DFT results

| Compound | Symmetry | System | Theory | Remark | Result |
|---|---|---|---|---|---|
| 6-coordinate surface site on α-AlF3(01-12) | - | reaction Al(OH)2* + F* + H2O(g) → Al(OH)3* + HF(g) at a top Al atom (originally bonded to 6 F), simulation cell with a 1.92 nm² cross-section parallel to the surface | rev-vdW-DF2//r²SCAN+rVV10 | not checked against measurements; a state may be metastable | reaction energy of the ligand's uptake 0.13 eV |
| reaction SiH3Cl* → SiH2Cl* + H* on Si-terminated PtSi(011) (axes b < a < c) precovered with 4.4 PF3 per nm² | - | 1.58 nm² of surface per periodic cell | optB88-vdW//rev-vdW-DF2 | the same calculation in rev-vdW-DF2 missed its lab check on clean surfaces' barriers; the layer has a lower arrangement that the search missed; counts from the reactant's rearranged layer; the search may have missed a lower arrangement of the layer; the clean surface was searched harder than the layer | energy of the transition state less that on the clean surface, both relative to the gas -0.25 eV |
| the second transition state in the aqueous cleavage of the Ge-Ge bond of Ge(OH)3-GeH3 (a cluster model of germanium) by water (helped by NH3) | - | 3 further explicit waters, etchant at 1 mol/L, associative path; at this point: Ge-Ge breaks | ωB97M-V/SMD//B3LYP-D4 | - | Ge-Ge Wiberg bond order (bond to the leaving group) 0.15; intrinsic atomic orbital charge on the central Ge 1.72 e; intrinsic atomic orbital charge on the leaving Ge -0.39 e |
| monoclinic HfO2(-111) hydroxylated to 2.3 bridged and 2.3 terminal OH groups/nm² | - | surface Hf atom (bonded to 6 O, and to O of the adsorbate; 1.5 Å below the adsorbate-free surface's top heavy atom) beside the adsorbed product of the step O-H* + O-MoO2Cl* → (O)2MoO2* + HCl (earlier: MoO2Cl2 binds at O-H and loses Cl as HCl), adsorbate coverage of 0.76 per nm² | r²SCAN ΔSCF on r²SCAN+rVV10 geometries | its lab check passed, but had no case like this; its calibration, in a metal, may not carry over; the product may have lower forms; less sure for a transition metal in a compound | core-level Hf 4f7/2 binding energy (from the vacuum level of the adsorbate-free surface, calibrated to one measured line) 21.40 eV |
| solid Ni(C8H16N3S2)2 (C8H16N3S2 has SMILES CCN(CC)C([S-])=NC(=S)N(C)C) | - | molecular crystal, space group P21/c, 2 formula units per primitive cell | rev-vdW-DF2 | this method missed its lab check on differences between like compounds; this functional's sublimation energies depend on the pseudopotentials | sublimation enthalpy at 298 K 218.8 kJ/mol |
| non-crystalline Ga-Zn oxide of metal composition Ga:Zn = 1:5 | - | O atom (neighbours Zn at 1.98 Å (which has 4 O), Zn at 2.00 Å (4 O), Zn at 2.03 Å (4 O), Zn at 2.04 Å (4 O)), defect-free, melt-quenched sample 4, broadened by 1 eV, energy scale aligned to the experimental peak of ZnO | r²SCAN with half a core hole | such values missed their lab check; a learned potential made the glass | onset of the O K-edge absorption (where the cross-section reaches 0.25 Mb) 531.89 eV; centroid of the O K-edge absorption (over 528 to 548 eV) 538.54 eV; peak energy of the O K-edge absorption (1st of 3 peaks) 535.2 eV; peak energy of the O K-edge absorption (2nd of 3 peaks) 536.9 eV; peak energy of the O K-edge absorption (3rd of 3 peaks) 542.4 eV |
| reaction Ru(cymene)(chd)* + O* → Ru(cyclo[CH2CHCHCHCHCH])(cymene)* + OH* on Ru(0001) precovered with 5.0 O per nm² | - | 1.59 nm² cell, chd: 1,3-cyclohexadiene, cymene: p-cymene | harmonic transition-state theory on optB88-vdW//rev-vdW-DF2 | the same calculation in rev-vdW-DF2 missed its lab check on clean surfaces' barriers; may be too fast, as any rise to the separated fragments isn't counted | log10 of the forward rate constant in s⁻¹ (200 °C, per site at unit coverages) 1.7; log10 of the forward rate constant in s⁻¹ (300 °C, per site at unit coverages) 3.8; log10 of the forward rate constant in s⁻¹ (400 °C, per site at unit coverages) 5.2 |
| OH-terminated α-Al2O3(0001) with 15.3 bridging OH nm⁻² | - | band of the Si-O stretch of O bonded to two Al and Si (one mode per cell) at the reacting site after the step O-H* + SiPh(OMe)3 → O-SiPh(OMe)2* + MeOH, cell covering 1.4 square nanometres | GGA-PBEsol | not checked against measurements; the product may have lower forms; rough, from few k-points | infrared intensity (per cell, summed over both in-plane directions) 6.1 km/mol |
| α-cristobalite SiO2(101) surface with 4.9 single silanol groups per nm² | - | band of the antisymmetric C-H stretch of CH2 bonded to C and O (the higher in wavenumber of 2 such; one mode per cell) at the reacting site after the step O-HfCl3* + glycol → O-HfCl2(OCH2CH2OH)* + HCl (earlier: HfCl4 binds at O-H and loses Cl as HCl), cell covering 1.6 square nanometres | GGA-PBEsol | another conformer than in r2SCAN+rVV10; the product may have lower forms | mean length of the stretching bonds 1.105 Å |
| Al3Ni2 | #164 | vacancy-mediated Zn diffusion, substituting for Ni, as a complex with a vacant Ni site | PBEsol on r²SCAN geometries | not checked against measurements | solute-vacancy binding energy (positive if they attract) 0.11 eV |
| otherwise H-covered diamond(001)-2×1 | - | reaction H2O(g) → OH* + H* (dissociative adsorption) at the two atoms of one dimer (bare C and bare C), 1.01 nm² cell | transition-state theory on RPBE//r²SCAN+rVV10 | r2SCAN+rVV10 missed its lab check on barriers | log10 of the rate of crossing the barrier in s⁻¹ (from the gas at 1 Torr, per free site, 700 °C) -3.4; log10 of the rate of crossing the barrier in s⁻¹ (from the gas at 1 Torr, per free site, 900 °C) -2.4; log10 of the rate of crossing the barrier in s⁻¹ (from the gas at 1 Torr, per free site, 1100 °C) -1.6 |
| 4H-SiC | P63mc | Nb on Si's site, 4H polytype, charge 0, spin 1/2, on the quasi-cubic site of Si, about C1 symmetry, nucleus: Si with 4 C at 1.86 to 1.90 Å, 3.22 Å from the atom with the most spin | r²SCAN on HSE06 geometries | not fully relaxed | net spin on the atom (in its Voronoi cell) 0.014 electrons |